Simulation summary

CsTlSiF6 (P312)
functional: DFT (r2SCAN)
VB1–VB2 splitting: 1.03 eV

trigonal K₂RaMnV₂O₈ (P-3m1, #164)
functional: r²SCAN+U
volume per atom: 15.2 Å³ per atom

tetragonal PdCuAu₂ (P4/mmm, #123)
functional: DFT (r2SCAN)
unscreened free-carrier plasma energy ħω_p: 7.01 eV
minimum principal-axis bare plasma energy ħω_p,min: 6.57 eV
−ε′/ε″ (633 nm): 0.48
solar-weighted absorptance of an optically thick sample: 34 %
visible transmittance T_vis at a film thickness of 10 nm: 30 %
width of the hyperbolic region: 0.00 eV

Hf2Ni3Zn2 (R-3m)
functional: DFT (r2SCAN)
imaginary dielectric function ε_2 (interband only) at 0.5 eV: 47
imaginary dielectric function ε_2 (interband only) at 0.75 eV: 43
imaginary dielectric function ε_2 (interband only) at 1 eV: 37
imaginary dielectric function ε_2 (interband only) at 1.25 eV: 29
imaginary dielectric function ε_2 (interband only) at 1.5 eV: 29
imaginary dielectric function ε_2 (interband only) at 2 eV: 21